Simulation summary

* Si–O bond-breaking step in the wet etching of SiO2 (modeled by the Si(OSiH3)3-OH cluster) by aqueous HO2⁻ with retention of the etchant's O–O bond, 3 further explicit waters, etchant at 1 mol/L, associative path: LC-ωPBE-D3(BJ)/SMD//B3LYP-D4 (remark: this method missed its lab check; the change with temperature is unreliable) log10 of the Eyring rate per bond in s⁻¹ (80 °C, 1 mol/L of etchant) 1.3
* Si-N bond breaking by acid hydrolysis (H3O⁺ in water, Si3N4 cluster model Si(NH2)2F-N(SiH3)2), 3 further explicit waters, etchant at 1 mol/L, associative path: ωB97M-V/C-PCM//B3LYP-D4 (remark: this method missed its lab check; the change with temperature is unreliable; probably overstates the barrier, as another protonated group would leave first; ωB97M-V's Si-N barriers are far below those from measured etch rates) log10 of the Eyring rate per bond in s⁻¹ (80 °C, 1 mol/L of etchant) 3.9, log10 of the Eyring rate per bond in s⁻¹ (160 °C, 1 mol/L of etchant) 5.0
* aqueous cleavage of the Si-O bond of C8H24O4Si4 (SMILES C[Si]1(C)O[Si](C)(C)O[Si:1](C)(C)[O:2][Si](C)(C)O1, between its mapped atoms) by OH⁻, 3 further explicit waters, etchant at 1 mol/L, associative path: ωB97M-V/C-PCM//B3LYP-D4 (remark: this method missed its lab check; the change with temperature is unreliable) log10 of the Eyring rate per bond in s⁻¹ (80 °C, 1 mol/L of etchant) -1.9
* the aqueous cleavage of the Si-N bond of Si(NH2)(OH)2-NHSiH3 (a cluster model of silicon nitride) by HF, 3 further explicit waters, etchant at 1 mol/L, associative path: PBE0-D3(BJ)/SMD//B3LYP-D4 (remark: this method missed its lab check; the change with temperature is unreliable; probably overstates the barrier, as another protonated group would leave first; ωB97M-V's Si-N barriers are far below those from measured etch rates) log10 of the Eyring rate per bond in s⁻¹ (80 °C, 1 mol/L of etchant) 4.9
* reaction of SiCl2(OH)-Cl with F⁻ in water that breaks the Si–Cl bond, 3 further explicit waters, etchant at 1 mol/L, associative path: LC-ωPBE-D3(BJ)/SMD//B3LYP-D4 (remark: this method missed its lab check; the change with temperature is unreliable) log10 of the Eyring rate per bond in s⁻¹ (80 °C, 1 mol/L of etchant) 5.0
* Hf silicate Hf-O bond cleavage by HCl (HfF3-OSi(OH)3 cluster, water as solvent), 3 further explicit waters, etchant at 1 mol/L, its parts already together, a path on which the metal first binds the new group: ωB97M-V/C-PCM//B3LYP-D4 (remark: this method missed its lab check; the change with temperature is unreliable; the metal has fewer neighbors than in many solids, so may react far more easily than its film; the metal may hold too few waters; ωB97M-V's barriers on metals are below measured ones; forms with a further bridge, which can be much lower, were left out) log10 of the Eyring rate per bond in s⁻¹ (80 °C, 1 mol/L of preassociated etchant) 8.0
* aqueous-phase hydrolysis of the Si-N linkage by H3O⁺ in the Si(NH2)3-NHCH3 cluster representing SiCN, 3 further explicit waters, etchant at 1 mol/L, associative path: PBE0-D3(BJ)/SMD//B3LYP-D4 (remark: this method missed its lab check; the change with temperature is unreliable; probably overstates the barrier, as another protonated group would leave first; ωB97M-V's Si-N barriers are far below those from measured etch rates) log10 of the Eyring rate per bond in s⁻¹ (80 °C, 1 mol/L of etchant) 6.9, log10 of the Eyring rate per bond in s⁻¹ (160 °C, 1 mol/L of etchant) 8.2
* HF2⁻-induced splitting of Si(OSiH3)F2-OSiH3 (SiO2 model cluster) at its Si–O bond under aqueous conditions, 3 further explicit waters, etchant at 1 mol/L, associative path: LC-ωPBE-D3(BJ)/SMD//B3LYP-D4 (remark: this method missed its lab check; the change with temperature is unreliable) log10 of the Eyring rate per bond in s⁻¹ (80 °C, 1 mol/L of etchant) 6.1